| Formula | Theory | Remark | Segregation energy from its most stable site in bulk Rh (negative if bound) [eV] |
|---|---|---|---|
| diffusion of Mn along the fcc Rh Σ5 (310)[001] symmetric tilt GB | RPBE | the same calculation in r2SCAN missed its lab check | -0.05 |